Simulation summary

The Cl(i) defect in ordered In0.25Al0.75P [P-43m, cubic] (alloy with an ordered atomic arrangement) was studied in DD-RSH-CAM, where its nearest-neighbour distance d_NN of Cl (neighbour: P), charge +1 equals 2.13 Å and its nearest-neighbour distance d_NN of Cl (neighbour: Al), charge -1 equals 2.35 Å.